Simulation summary

Crystal	Symmetry	experiment	Functional	Result
Sr3Cu26O16	R32	-	r2SCAN+U	bulk modulus K 71 GPa
BaPrCuS$_{3}$ (132)	Cmcm	-	r2SCAN+rVV10	surface formation energy 0.8 J m⁻²
Zn$_{4}$Zr$_{3}$TiN$_{8}$ (01$\bar{1}$1)	P3m1	-	DFT (PBEsol)	surface formation energy 1.4 J m⁻²
BaLu$_{2}$PdO$_{5}$	Pnma	-	r2SCAN meta-GGA	volume 14 Å^3/atom
Sc$_{5}$O$_{7}$	C2/m	-	r2SCAN meta-GGA	ΔH$_{f}$ -3.7 eV atom⁻¹
NaCuAl$_{2}$Te$_{4}$	I$\bar{4}$	-	r2SCAN meta-GGA	high-frequency dielectric constant ε$_{∞}$ (r2SCAN) 6.85
MgCoAl4	Cmcm	-	r2SCAN meta-GGA	ΔH$_{f}$ -0.2 eV atom⁻¹
α-boric oxide	-	density 2.56 g/cm³ (B2O3-I (hexagonal)), cohesive energy 6.4718 eV per atom (hexagonal, 0 K)	r2SCAN meta-GGA	density ρ 2.53 g/cm3; energy relative to the most stable decomposition products -1284 meV/atom; cohesive energy (E$_{coh}$) 6.72 eV atom⁻¹